crystal	case	theory	remark	minimum Xe ion energy to give the threshold recoil (for any lasting damage) [eV]	minimum electron energy to give the threshold recoil (for any lasting damage) [keV]
Si2N2O	Si PKA, sinoite structure, axes c < b < a, bonded to 3 N and 1 O, 200-atom cell at 0 K, kicked along [-1 0.3 -0.33], 23° from pointing at a bonded neighbour, on a line that passes 0.6 Å from the O atom 1.5 Å ahead	r2SCAN molecular dynamics	this method missed its lab check in oxides; from the kinematics of one head-on collision with a free atom	53.6	306
HfO2	O PKA, monoclinic baddeleyite structure, axes a < b < c, β = 99°, bonded to 4 Hf, 192-atom cell at 0 K, kicked about 3° off the line of one of its bonds, away from that neighbour, 43° from pointing at a bonded neighbour, 129° from the c axis, on a line that passes 0.9 Å from the O atom 3.7 Å ahead	r2SCAN molecular dynamics	this method missed its lab check in oxides; from the kinematics of one head-on collision with a free atom	88.3	207
WS2	S PKA, 2H polytype, bonded to 3 W, 150-atom cell at 0 K, at r2SCAN+rVV10's lattice, kicked along [-0.18 -0.82 1 0.12], 50° from pointing at a bonded neighbour, on a line that passes 0.8 Å from the W atom 3.9 Å ahead	r2SCAN molecular dynamics	not checked against measurements; from the kinematics of one head-on collision with a free atom	18.1	146
SiO2	recoiling Si atom, α-quartz structure, bonded to 4 O, 180-atom cell at 0 K, kicked about 3° off [11-20], 56° from pointing at a bonded neighbour, on a line that passes 0.3 Å from the Si atom 4.9 Å ahead	r2SCAN molecular dynamics	this method missed its lab check in oxides; from the kinematics of one head-on collision with a free atom	58.9	331